{"formula": "gallium orthovanadate", "sg": "C2/m, #12", "case": "gallium-site cobalt (Co(Ga)), at the allowed chemical potentials that minimize its formation energy", "xc": "r2SCAN with HSE06 band edges", "remark": "further charges may be stable", "formation energy at the VBM for charge state +4 [eV]": -1.55}
{"formula": "IrSb3(110)/CdZnTe2(100) [zincblende (110)]", "xc": "r2SCAN+rVV10 with HSE06 band edges", "valence band offset ΔEv (positive if lower in CdZnTe2) [eV]": 0.87, "conduction band offset ΔEc (positive if lower in CdZnTe2) [eV]": 0.04}
{"formula": "2H-molybdenum(IV) sulfide", "sg": "P63/mmc, #194", "case": "molybdenum-site titanium (TiMo), at the allowed chemical potentials that minimize its formation energy", "xc": "r2SCAN+rVV10 with HSE06 band edges", "formation energy at the VBM for charge state -1 [eV]": 1.40, "formation energy at the VBM for charge state -2 [eV]": 2.21}
{"formula": "Ir-Zn-Ga compound Ir2ZnGa2", "sg": "P4/mbm, #127", "xc": "DFT (r2SCAN)", "principal component of the electric field gradient at the iridium site [×10²¹ V/m²]": -14.6, "quadrupole asymmetry parameter for iridium": 0.62, "abs(CQ) for Ir [MHz]": 288, "Ir NQR frequency ν_NQR (highest line) [MHz]": 153}
{"formula": "Fe-Co-Al compound Fe2Co2Al7", "sg": "C2/m, #12", "xc": "r2SCAN + spin-orbit coupling", "μ_orb of Fe (spins ∥ b) [μB]": 0.045, "mL(Fe) with the spin axis along [1 0 0.31] [μB]": 0.052, "mL(Co) with the spin axis along [1 0 0.31] [μB]": 0.040}
{"formula": "P-3m1 CaMg2Bi2(0001) on P63/mmc CaIn2P2(0001)", "xc": "r2SCAN+rVV10 with HSE06 band edges", "remark": "this method missed its lab check", "valence band offset ΔEv (positive if lower in CaIn2P2) [eV]": 0.40}
{"formula": "La6AsO12", "sg": "R-3, #148", "xc": "hybrid DFT (HSE06)", "maximum absolute local magnetic moment on O (atomic-sphere integration) [μB]": 0.23}
{"formula": "Ba10TiRu4O20", "sg": "Fmm2", "xc": "DFT (r2SCAN)", "RMS atomic displacement (Ru, a axis, 298 K) [angstrom]": 0.053, "u_rms(Ru) along b at 298 K [angstrom]": 0.061, "u_rms of Ru along c at 298 K [angstrom]": 0.053, "RMS atomic displacement (O, a axis, 298 K) [angstrom]": 0.088, "u_rms(O) along b at 298 K [angstrom]": 0.090, "u_rms of O along c at 298 K [angstrom]": 0.088}